Calculated properties

* amorphous InGaZnO4 of low density (4.75 g/cm³), Zn atom (bonded to 4 O; 3.84 Å from the defect) at interstitial H (charge -1; as a hydroxyl; nearest metals Ga at 2.6 Å, In at 2.9 Å, In at 3.0 Å, Ga at 3.8 Å and Zn at 3.8 Å): HSE06 on r2SCAN geometries (remark: such values missed their lab check; a learned potential made the glass; metals trap two of the electrons, and in HSE06 such forms are almost never as stable as charge +1; the sign means little, as η is near 1) quadrupole coupling C_Q of ⁶⁷Zn -20.0 MHz